DFT results

formula, symmetry, system, functional, remark, result
TiAl3, I4/mmm, S migration by the interstitial mechanism, r2SCAN, not checked against measurements, Em in the (001) plane (w/o ZPE) 0.64 eV; ZPE-corrected diffusion barrier in the (001) plane 0.62 eV
Ti2AlC, P63/mmc, Cl migration by the interstitial mechanism, PBEsol on rescaled r2SCAN geometries, not checked against measurements; a lower path may have been missed, Em in the (001) plane (w/o ZPE) 1.02 eV; ZPE-corrected (001) in-plane migration barrier (ZPE from r2SCAN) 1.00 eV
TaB2, P6/mmm, diffusion of interstitial F, RPBE on rescaled r2SCAN geometries, "not checked against measurements; the real crystal is probably full of vacancies, unlike this ideal one", Em in the (001) plane (w/o ZPE) 0.34 eV; ZPE-corrected (001) in-plane migration barrier (ZPE from r2SCAN) 0.32 eV
MoP, P-6m2, diffusion of interstitial N, r2SCAN+rVV10 on rescaled r2SCAN geometries, not checked against measurements, Em in the (001) plane (w/o ZPE) 2.25 eV; ZPE-corrected (001) in-plane migration barrier (ZPE from r2SCAN) 2.21 eV
Nb2N, P-31m, "Cl migration by the interstitial mechanism, at rest Cl takes a site of N and pushes that atom out", r2SCAN+rVV10 on rescaled r2SCAN geometries, "not checked against measurements; the lowest interstitial has a host atom off its site, which may take a high barrier to reach; in the undisturbed crystal it would dissolve less, bind to vacancies more strongly and perhaps move faster; the small cell strains the saddle, raising its energy; reaching this path from the most stable site may cost more", Em in the (001) plane (w/o ZPE) 0.98 eV; ZPE-corrected (001) in-plane migration barrier (ZPE from r2SCAN) 0.96 eV
Ru2Al3, I4/mmm, P migration by the interstitial mechanism, PBEsol on rescaled r2SCAN geometries, not checked against measurements, Em in the (001) plane (w/o ZPE) 1.25 eV; ZPE-corrected (001) in-plane migration barrier (ZPE from r2SCAN) 1.23 eV
TaSi2, P6222, diffusion of interstitial Cl, r2SCAN+rVV10 on rescaled r2SCAN geometries, not checked against measurements, Em in the (001) plane (w/o ZPE) 0.82 eV; ZPE-corrected (001) in-plane migration barrier (ZPE from r2SCAN) 0.82 eV
NbSi2, P6222, diffusion of interstitial O, PBEsol on rescaled r2SCAN geometries, not checked against measurements; reaching this path from the most stable site may cost more, Em in the (001) plane (w/o ZPE) 0.44 eV; ZPE-corrected (001) in-plane migration barrier (ZPE from r2SCAN) 0.42 eV